DFT results

According to PET-OMat-S (machine-learned potential), Mg2NiZn3 in R-3m has an arithmetic mean of the Voigt and Reuss shear moduli of 50.21 GPa, an aggregate Young's modulus Y (VRH) of 124.3 GPa, a single-crystal elastic constant C11 of 140.6 GPa, a single-crystal elastic constant C12 of 51.48 GPa, a single-crystal elastic constant C13 of 39.43 GPa and a single-crystal elastic constant C33 of 169.0 GPa.
At the HSE06 level, WPtCuZn in F-43m (remark: doubtful: the cell is unstable against strain in DFT) shows an arithmetic mean of the Voigt and Reuss shear moduli of 32.88 GPa, an aggregate Young's modulus Y (VRH) of 93.86 GPa, a single-crystal elastic constant C11 of 217.5 GPa, a single-crystal elastic constant C12 of 214.2 GPa, a single-crystal elastic constant C44 of 101.7 GPa and a Hill-averaged Poisson ratio of 0.427.